DFT results

* film of ZnO(10-10) (P63mc) on AgCd2GaS4(110) (Pmn21): r2SCAN+rVV10 work per unit area to separate the interface into two free surfaces 0.771 J m⁻², minimum atom–atom distance between film and substrate 2.27 Å, interface dipole -0.408 eV
* film of PbF2(111) (Fm-3m) on ZrSe3(001) (P21/m): r2SCAN+rVV10 work per unit area to separate the interface into two free surfaces 0.310 J m⁻², minimum atom–atom distance between film and substrate 3.27 Å, interface dipole 0.138 eV
* Ni(001)/La2SiO5(100): r2SCAN+rVV10 (remark: this method failed a lab check: a work of adhesion's change between two substrates) reversible work per unit area to separate the interface into two free surfaces 1.42 J m⁻², interfacial work of adhesion (bounded above by 2γ of the metal) 1.42 J m⁻², θ_c 121 deg
* P6322 BaAl2O4(0001) on P63/mmc WSe2(0001): r2SCAN+rVV10 work per unit area to separate the interface into two free surfaces 0.426 J m⁻², minimum atom–atom distance between film and substrate 2.93 Å, interface dipole 0.447 eV
* film of TaO2(100) (P42/mnm) on BAs(110) (F-43m): r2SCAN+rVV10 (remark: this method failed a lab check: work of separation) work per unit area to separate the interface into two free surfaces 1.35 J m⁻²
* film of MnAs(10-10) (P63/mmc) on MgO(100) (Fm-3m): r2SCAN+rVV10 (remark: this method failed a lab check: work of separation) work per unit area to separate the interface into two free surfaces 0.361 J m⁻²
* Re(0001)/Mo-terminated MoC(0001): r2SCAN+rVV10 reversible work per unit area to separate the interface into two free surfaces 5.39 J m⁻², interfacial work of adhesion (bounded above by 2γ of the metal) 5.39 J m⁻², θ_c 47.2 deg, equilibrium interfacial distance d_0 2.31 Å
* film of Pd4Se(110) (P-421c) on SnO2(101) (P42/mnm), fit 2: r2SCAN+rVV10 (remark: this method failed a lab check: work of separation) work per unit area to separate the interface into two free surfaces 1.77 J m⁻²
* Ru(0001) on In2O3(0001) (corundum structure): r2SCAN+rVV10 (remark: this method failed a lab check: a work of adhesion's change between two substrates) reversible work per unit area to separate the interface into two free surfaces 1.43 J m⁻², interfacial work of adhesion (bounded above by 2γ of the metal) 1.43 J m⁻², θ_c 124 deg
* film of Ag(111) (Fm-3m) on ZrSi2(021) (Cmcm), fit 2: r2SCAN+rVV10 work per unit area to separate the interface into two free surfaces 2.13 J m⁻², minimum atom–atom distance between film and substrate 2.42 Å, junction contact potential -0.250 eV
* Fm-3m KCl(110) on Pnma LaGaO3(001): r2SCAN+rVV10 work per unit area to separate the interface into two free surfaces 0.524 J m⁻², minimum atom–atom distance between film and substrate 2.63 Å, interface dipole -1.10 eV
* P3121 GeO2(10-11) on Pnma GaO2H(100): r2SCAN+rVV10 work per unit area to separate the interface into two free surfaces 1.18 J m⁻², minimum atom–atom distance between film and substrate 0.983 Å, interface dipole 1.23 eV